Simulation summary

Cu$_3$Se$_2$ in P$\bar{4}$2$_1$m was studied in MS2, where its density of states within about 0.4 eV of the Fermi energy equals 0.556 states/eV per atom.
Within DFT-LDA, P incorporated on the S sublattice (P$_{\mathrm{S}}$) (next to 3 W) in WNbS$_2$Se$_2$ in P3m1 (1 in 8) is found to have a density of states within about 0.4 eV of the Fermi energy of 0.486 states/eV per atom.
Pb incorporated on the Zr sublattice (Pb$_{\mathrm{Zr}}$) in ZrTi$_3$N$_4$ in Pm$\bar{3}$m (1 in 4) was studied in GGA-PBEsol, where its density of states within about 0.4 eV of the Fermi energy equals 0.399 states/eV per atom.
Within DFT-LDA, LaYSe$_2$ in P4/mmm is found to have a density of states within about 0.4 eV of the Fermi energy of 0.515 states/eV per atom, a maximum zone-centre phonon frequency ω$_{max}$ of the modelled cell of 217.4 cm-1 and an enthalpy of mixing ΔH$_{mix}$ from the Fm$\bar{3}$m end members LaSe and YSe of 41.44 meV per atom.
copper (Cu) was studied in SCAN, where its density of states within about 0.4 eV of the Fermi energy equals 0.274 states/eV per atom.
P incorporated on the Se sublattice (P$_{\mathrm{Se}}$) in Pd$_2$Te$_2$SeS in Pm (1 in 4) was studied in GGA-PBE, where its density of states within about 0.4 eV of the Fermi energy equals 0.419 states/eV per atom.
Y substituting for Sr in SrAl4 in I4/mmm (1 in 5) was studied in revPBE, where its density of states within about 0.4 eV of the Fermi energy equals 0.338 states/eV per atom.
Ta incorporated on the Nb sublattice (Ta$_{\mathrm{Nb}}$) in TiNbCo$_6$ in P4/mmm (1 in 4) was studied in revTPSS, where its density of states within about 0.4 eV of the Fermi energy equals 1.140 states/eV per atom.
BaSrSbVO$_6$ in Pm was studied in GGA-PBE, where its density of states within about 0.4 eV of the Fermi energy equals 0.163 states/eV per atom, its DOS spin polarization near E$_F$ equals 65.49 % and its largest atomic spin magnetic moment equals 0.615 μ_B.
Within BLYP, Ni3CuAuAg3Sn4 in P2/m is found to have a density of states within about 0.4 eV of the Fermi energy of 0.467 states/eV per atom.
A neutral Ti vacancy in TiNb2TaSi4 in Pmm2 (32-atom cell) was studied in GGA-PBEsol, where its density of states within about 0.4 eV of the Fermi energy equals 0.485 states/eV per atom.
Se incorporated on the S sublattice (Se$_{\mathrm{S}}$) (next to 3 Mo) in ZrMoS$_4$ in P$\bar{6}$m2 (1 in 16) was studied in DFT-LDA (remark: doubtful), where its density of states within about 0.4 eV of the Fermi energy equals 0.199 states/eV per atom.
Hf5Zr in P-6m2 was studied in GGA-PBEsol, where its density of states within about 0.4 eV of the Fermi energy equals 0.911 states/eV per atom.
Within r2SCAN+D3(BJ), Nb in I4/mmm (under +1.5% of biaxial strain in the (001) plane) (remark: doubtful) is found to have a density of states within about 0.4 eV of the Fermi energy of 1.292 states/eV per atom.
Within optB86b-vdW, a neutral missing Sn atom (V$_{\mathrm{Sn}}$) in romarchite (tin(II) oxide) (under +0.5% of biaxial strain in the (001) plane, 32-atom cell) is found to have a density of states within about 0.4 eV of the Fermi energy of 0.128 states/eV per atom.
Pt$_3$Au in Pm$\bar{3}$m was studied in DFT-LDA, where its density of states within about 0.4 eV of the Fermi energy equals 1.069 states/eV per atom.